Calculated properties

K5Ba2Sb3 (I4/mmm, No. 139) | DFT (LDA) (remark: doubtful: it includes the strain energy of another functional's geometry) | formation energy: -0.6 eV per atom
WMoTe4 (Pmn21, No. 31), 2D slab, 4L | DFT-PBE | work function: 4.3 eV
Ir2B3 (C2/m, No. 12), (100)-oriented surface, slab thickness = 5.2 Å | optB88-vdW (remark: doubtful: it includes the strain energy of another functional's geometry) | surface energy: 1.9 J/m²
HfSn2SiO8 (P-1, No. 2) | DFT-r2SCAN | calculated band gap: 2.9 eV
BiSbSe2Te (R3m, No. 160), 2D slab, layer number N = 1 | PBE+D3(BJ) (remark: doubtful) | electron affinity: 4.9 eV
In4GaAlP6 (Cm, No. 8) | DFT-PBE | hole mass (harmonic mean over directions): 0.165 m_e
Si2GeN4 (P21/m), (010) surface, 7.5 Å film | MS2 | ionization potential: 6.0 eV
RbLiO (P63/mmc, No. 194), Ni substitutional on Li, 1 out of 8 | DFT (LDA) | lattice constant a: 3.398 Å | lattice constant c: 8.650 Å | mean distance from the doped site to its 3 nearest neighbours: 1.972 Å | change in volume per atom: 0.699 %